{"compound": "FeBrCl", "system": "sheet, on the lattice of CuBrCl", "method": "PBE", "total magnetic moment per atom [Bohr magnetons per atom]": 1.3}
{"compound": "ordered WSe1.5S0.5", "space_group": "Cm", "system": "+3% equibiaxial strain in (100), other strain components zero", "method": "GW (G0W0@PBE)", "theoretical minimum direct energy gap [eV]": 1.738}